DFT results

With r²SCAN+rVV10, we obtain for an F atom (bonded to Ta, and to Ir of the surface; one of 2 alike) of intact adsorbed TaF5 on clean (111) surface of iridium (coverage 0.98 per nm²) a F–Ta bond length of 2.01 Å, an adsorbate–surface F–Ir bond length of 2.20 Å and a height above the topmost non-hydrogen atom of the adsorbate-free surface of 2.2 Å.